Simulation summary

Task: estimate the optPBE-vdW result for ordered In0.75Ga0.25N (11-20) (No. 166) (film thickness 8.0 Å).
Answer: E_vac − E_F 4.70 eV

Q: What does DFT-PBEsol give for SrReSi (No. 129)?
A: The volume is 23.1 Å³/atom.

Task: estimate the BLYP result for the neutral point defect V_Zn (site 4 of 6) in Zn3SSe2 (No. 156) (calculated in a cell of 36 atoms).
Answer: maximum local spin moment 0.000 μ_B

Task: estimate the optB88-vdW result for Rb2AuCl (10-10) (No. 166) (film thickness 8.1 Å).
Answer: ionization potential (IP) 3.44 eV

Task: estimate the DFT-PBEsol result for SrPt2CuGa (100) (No. 119) (film thickness 6.3 Å) (remark: doubtful).
Answer: DOS within ~0.2 eV of E_F 0.390 states/eV per atom

Task: estimate the DFT-HSE06 result for the point defect Si_In in InGaAlSb3 (No. 3) (1 of 4 replaced) (remark: doubtful: it includes the strain energy of another functional's geometry).
Answer: substitution energy E_sub 1.61 eV

Task: estimate the DFT-r2SCAN result for YNbN2 (100) (No. 62) (film thickness 11.2 Å).
Answer: DOS within ~0.2 eV of E_F 0.336 states/eV per atom

Task: estimate the DFT-PBEsol result for a (11-20)-oriented film of In4NP3 (thickness ~10 Å, Sb replacing the outermost P atoms).
Answer: conduction band minimum below the vacuum level 4.29 eV

Q: What does DFT-r2SCAN give for Y6MnAs2 (No. 157)?
A: The DOS within ~0.4 eV of E_F is 0.511 states/eV per atom, the spin polarization near E_F is 2.03 % and the maximum local spin moment is 3.865 μ_B.

Q: What does DFT-HSE06 give for a neutral Pb-on-Se antisite (site 2 of 2) in Pb4SSe3 (Imm2) (32-atom cell)?
A: The calculated gap between the highest occupied and lowest unoccupied levels is 0.000 eV.

Task: estimate the DFT-HSE06 result for YCuS2 (100) (No. 62) (film thickness 6.6 Å).
Answer: ionization potential (IP) 6.12 eV

Q: What does DFT-PBEsol give for the neutral point defect V_Zn in Ag5ZnIn (No. 123) (calculated in a cell of 28 atoms)?
A: The DOS within ~0.4 eV of E_F is 0.334 states/eV per atom.

Task: estimate the MACE-MPA-0 (machine-learned potential) result for RhNi4 (No. 139).
Answer: C44 137.2 GPa, VRH Poisson's ratio 0.303, longitudinal wave speed c_L in a polycrystal 6.076 km s⁻¹, polycrystalline shear wave velocity 3.231 km s⁻¹ and elastic-constant Debye temperature T_D 473.4 K

Q: What does BEEF-vdW give for the neutral point defect V_Sc (11-fold site) in Sc6Sn2Ge (No. 157) (27-atom cell, chemical potentials of the pure elements) (remark: doubtful: it includes the strain energy of another functional's geometry)?
A: The ΔE_f is 2.04 eV.

Task: estimate the HSE12s result for a (110)-oriented film of Mn2CoZn (thickness ~8 Å, Mg replacing the outermost Zn atoms).
Answer: calculated band gap 0.00 eV

Q: What does optPBE-vdW give for HfTiPt3 (No. 63) (remark: doubtful: it includes the strain energy of another functional's geometry)?
A: The enthalpy of formation is -1.02 eV per atom.